{"formula": "NiAl(110) (clean surface)", "case": "C atom (in a molecule with no bond to the surface; bonded to 3 H and Pt; one of 3 alike) of intact adsorbed Pt(MeCp)Me3, adsorption density 1.08 nm⁻²", "xc": "r2SCAN+rVV10", "bond length C-H [Å]": 1.09, "bond length C-Pt [Å]": 2.06, "height above the adsorbate-free surface's top heavy atom [Å]": 6.5}
{"formula": "HfC", "sg": "Fm-3m", "case": "Pt migration by the vacancy mechanism, on Hf's site, paired with a vacancy of Hf", "xc": "DFT-r2SCAN", "remark": "this method missed its lab check; an upper bound", "activation energy of diffusion at a fixed vacancy concentration [eV]": 3.92}
{"formula": "alpha-quartz silica", "case": "complex formed by Si-site Zr and interstitial O, total magnetic moment 1 μB for q = +1 and 0 μB for q = 0", "xc": "DFT-r2SCAN", "remark": "it has rearranged away from the named sites; one vibration describes it poorly; from an extrapolated curve; such values missed their lab check", "Huang Rhys factor (charge +1, from the geometry of charge 0)": 49}
{"formula": "m-hafnium oxide", "case": "complex formed by Hf-site Y and interstitial H, ground-state configuration in each charge state", "xc": "HSEsol", "remark": "not checked against measurements", "relaxation volume (charge +1, Fermi level at the valence band top) [Å³]": 5.3, "relaxation volume (charge +1, Fermi level at the conduction band bottom) [Å³]": 7.1}
{"formula": "NiCl2(10-14) with one added NiCl2 unit", "case": "reaction Ni(NMe3)* + NMe3(g) → Ni(NMe3)2* at the added Ni atom (originally bonded to 4 Cl), 1.44 nm² cell", "xc": "HSE06-D3(BJ)//r2SCAN+rVV10", "remark": "not checked against measurements", "reaction energy of the ligand's uptake [eV]": -0.76}
{"formula": "(2×1)-reconstructed Si0.5Ge0.5(100) with each dimer atom capped by a single H", "case": "surface Si atom (bonded to 2 H and 2 Si; 0.1 Å below the adsorbate-free surface's top heavy atom) beside intact adsorbed CH2, adsorption density 0.82 nm⁻²", "xc": "r2SCAN ΔSCF on r2SCAN+rVV10 geometries", "remark": "one random arrangement of the alloy; partly dissociated, with a bond stretched by over 18%; at best metastable, as a reacted form is lower; a bond of the surface opens", "initial-state part of the Si 2p3/2 shift (relative to the substrate's own line) [eV]": 0.32, "final-state (screening) part of the Si 2p3/2 shift (relative to the substrate's own line) [eV]": 0.29}
{"formula": "2H-MoS2", "sg": "P63/mmc", "case": "C on S's site next to P on S's site, 2H polytype, at the measured lattice, charge -1, atom: C with 3 Mo at 2.01 Å and 1 P at 2.10 Å, part of the defect", "xc": "HSE06 ΔSCF on r2SCAN geometries", "remark": "such values missed their lab check", "core-level C 1s binding-energy shift (relative to C on S's site at charge -2) [eV]": 1.91}
{"formula": "HfZrO4", "sg": "P-1", "case": "In on Zr's site, an ordered alloy", "xc": "DFT-HSE06", "remark": "a charge may not be stable; the host's gap may be too narrow; not checked against measurements", "transition level above valence band (+1/-1) [eV]": 0.91}
{"formula": "interstitial Sn in Si-rich a-SiN:H (13 at.% H)", "case": "ensemble mean over amorphous models, lowest-energy site in each", "xc": "r2SCAN+rVV10 on r2SCAN geometries", "remark": "not checked against measurements; the glass is a bond-switching model; charge or spin leaves the guest in some cells; a charge between them is left out, as it didn't stay on the guest; inside a band", "transition level above valence band (+4/+2) [eV]": -0.71}
{"formula": "amorphous In-Ga-Zn oxide (In:Ga:Zn = 2:1:3)", "case": "In atom (bonded to 5 O; to 6 O without the defect; 2.49 Å from the defect) at an O vacancy holding two H (charge +2; as one H on metal and a hydroxyl; the missing O was bonded to 4 In; nearest metals In at 2.2 Å, In at 2.2 Å, In at 2.5 Å, Zn at 3.0 Å and In at 3.1 Å)", "xc": "LAK on r2SCAN geometries", "remark": "such values missed their lab check, which had only other elements; a learned potential made the glass; includes a lasting rearrangement of the glass", "quadrupole coupling C_Q of ¹¹⁵In [MHz]": 267}
{"formula": "reaction Al(CH3CH(CH2)CH3)2* + ZrF4* → Al(CH3CH(CH2)CH3)2F* + ZrF3* on Al-terminated D023-ZrAl3(110)", "xc": "harmonic transition-state theory on r2SCAN+rVV10//rev-vdW-DF2", "remark": "the same calculation in rev-vdW-DF2 missed its lab check on barriers; the saddle has no imaginary mode on a rigid slab", "log10 of the forward rate constant in s⁻¹ (200 °C, per site at unit coverages)": 3.1, "log10 of the forward rate constant in s⁻¹ (300 °C, per site at unit coverages)": 5.0, "log10 of the forward rate constant in s⁻¹ (400 °C, per site at unit coverages)": 6.3, "log10 of the backward rate constant in s⁻¹ (300 °C, per site at unit coverages)": 9.3}
{"formula": "Cu2O(111) (clean surface)", "case": "N atom (bonded to O of the surface) of reacted NF3 (split into NO (with O from the slab, with no bond to the surface) and 3 × F (on Cu)), adsorption density 0.81 nm⁻²", "xc": "r2SCAN ΔSCF on r2SCAN+rVV10 geometries", "remark": "its lab check passed, but had no case like this; another termination may be more stable; the surface is metastable, as it has a lower form; includes a rearrangement of the slab; other products may be lower; less sure, as electrons probably drifted into a level that the hole pulls down; functionals disagree widely", "core-level N 1s binding energy (from the vacuum level of the adsorbate-free surface, calibrated to one measured line) [eV]": 406.78}
{"formula": "gas-phase protolysis Rh(hfac)(CO)2 + CH3CH(CH3)OH → Rh(CH3CH(CH3)O)(CO)2 + Hhfac", "case": "Hhfac: hexafluoroacetylacetone (enol), hfac: hexafluoroacetylacetonate", "xc": "ωB97X-D3(BJ)", "Rh-O distance (new bond in the first product) [Å]": 1.98, "Rh-O Mayer bond order (new bond in the first product)": 0.57, "Hirshfeld charge on the Rh in the first product [e]": 0.20, "H-O distance (new bond in the second product) [Å]": 0.99, "H-O Mayer bond order (new bond in the second product)": 0.88}
{"formula": "gas-phase ligand exchange Rh(CH2CHCH2)3 + Al(N(CH3)2)3 → Rh(CH2CHCH2)2(N(CH3)2) + Al(CH2CHCH2)(N(CH3)2)2", "xc": "ωB97M-V//ωB97X-D3(BJ)", "remark": "not checked against measurements", "transition-state enthalpy at 298 K (relative to the separated reactants, singlet path, step 1 of 2) [kJ/mol]": 57.4}
{"formula": "RuAl(110) (clean surface)", "case": "C atom (in CO; bonded to O, and to Ru of the surface; one of 2 alike) of reacted dicobalt hexacarbonyl tert-butylacetylene (split into C10H9Co2O4 (on Al and Ru), 2 × CO (on Ru) and H (on Ru)), adsorption density 1.00 nm⁻²", "xc": "RPBE ΔSCF on r2SCAN+rVV10 geometries", "remark": "not checked against measurements; other products may be lower", "core-level C 1s binding-energy shift (relative to C bonded to O and Co in gaseous CCTBA, a mean over 6 such atoms, after adding the adsorbate-free surface's work function) [eV]": -2.74}
{"formula": "alpha-alumina", "case": "complex formed by Al-site Zn and Al-site Zn, ground-state configuration in each charge state", "xc": "DFT-HSE06", "remark": "the spin is unsure; not checked against measurements", "relaxation volume (charge +1, Fermi level at the valence band top) [Å³]": 9.0, "relaxation volume (charge +1, Fermi level at the conduction band bottom) [Å³]": 17.2}
{"formula": "polar orthorhombic Hf0.5Zr0.5O2 whose cation sites are 6.25% Gd and 3.12% Ge, with 1.56% of the O sites vacant to compensate", "case": "stress-free, one Zr15Hf14Gd2GeO63 SQS, monodomain, 1 = long axis, 3 = polarization direction with fluorite as the nonpolar reference", "xc": "r2SCAN+rVV10", "remark": "not checked against measurements", "piezoelectric constant d31 [pm/V]": -2.1, "piezoelectric constant d32 [pm/V]": -2.4, "piezoelectric constant d15 [pm/V]": 1.0, "piezoelectric constant d24 [pm/V]": 11.7}
{"formula": "the aqueous cleavage of the Si-O bond of SiF3-OSi(OH)3 (a cluster model of SiO2) by HF", "case": "no further explicit waters, etchant at 1 mol/L, associative path", "xc": "r2SCAN-D4/SMD//B3LYP-D4", "remark": "this method missed its lab check", "Gibbs energy of the reactant complex relative to the separated reactants (25 °C) [kJ/mol]": 5.4, "Gibbs energy of the first transition state relative to the separated reactants (Si-F forms and H transfer, 25 °C) [kJ/mol]": 91.7, "Gibbs energy of the intermediate relative to the separated reactants (adduct, 25 °C) [kJ/mol]": 11.7, "Gibbs energy of the product complex relative to the separated reactants (25 °C) [kJ/mol]": 11.5}
{"formula": "clean (110) surface of tungsten", "case": "surface W atom (bonded to 10 W, and to N of the adsorbate; 0.1 Å above the adsorbate-free surface's top heavy atom; one of 4 alike) beside the adsorbed product of the step N2H4 → NH2* + NH2* (N2H4 dissociates at its N-N bond), adsorption density 0.88 nm⁻²", "xc": "r2SCAN ΔSCF on r2SCAN+rVV10 geometries", "remark": "its lab check passed, but had no case like this; the product may have lower forms", "core-level W 4f7/2 binding energy (from the Fermi level, calibrated to one measured line) [eV]": 31.20, "core-level W 4f7/2 binding-energy shift (relative to the substrate's own line) [eV]": -0.19, "initial-state part of the W 4f7/2 shift (relative to the substrate's own line) [eV]": -0.05, "final-state (screening) part of the W 4f7/2 shift (relative to the substrate's own line) [eV]": -0.14}
{"formula": "fluorinated monoclinic ZrO2(-111), with 18.0 F per nm²", "case": "etch step HF(g) → F (on 1 Zr) + H (on 1 O), with the surface's Zr-F and Zr-F formed, and O-Zr and Zr-F parted (HF splitting its H-F bond, starting over Zr and O), 1.33 nm² cell", "xc": "r2SCAN+rVV10", "remark": "the surface is metastable, as it has a lower form", "zero-point correction to the adsorption energy before reaction [eV]": 0.08, "zero-point correction to the reaction energy (from the separated reactants to the product) [eV]": 0.12}
{"formula": "tungsten substituting for gallium together with added fluorine near the amorphous HfO2/amorphous InGaZnO4 interface", "case": "at a depth of 2.8 Å in amorphous InGaZnO4 from interface 1", "xc": "DFT-r2SCAN", "remark": "one site in one model; its depth differs with its charge; not checked against measurements", "binding energy (positive if bound) relative to a free F atom (charge +2 before and after) [eV]": 4.44}
{"formula": "bixbyite indium oxide", "sg": "Ia-3, #206", "case": "complex formed by In-site Mg and an In vacancy, at In sites with 6 O neighbors (average 2.18 Å) and 6 O neighbors (average 2.19 Å), spin moment 3 μB in the +1 charge state and 2 μB in the 0 charge state", "xc": "DD-r2SCAN", "remark": "the same atoms are lower as another defect; the carrier changes its orbital on the way; the host also self-traps holes; from an extrapolated curve; such barriers missed their lab check, and real ones can be far lower", "classical capture barrier from the configuration-coordinate curves (hole capture at charge 0) [eV]": 0.02}
{"formula": "an O dangling bond (backed by two Hf) near the interface of amorphous HfO2 on monolayer MoS2", "case": "1.5 Å into the amorphous HfO2 from interface 2", "xc": "TASK", "remark": "one site in one model; the same calculation in HSE06 missed its lab check", "transition level above valence band of monolayer MoS2 (+1/-1) [eV]": 0.12}
{"formula": "the gas-phase dissociative electron attachment e⁻ + Si(nBu)Cl3 → Si(nBu)Cl2 + Cl⁻", "xc": "CCSD(T)//ωB97X-D3(BJ)", "remark": "not checked against measurements", "thermochemical threshold energy at 0 K [eV]": 1.29}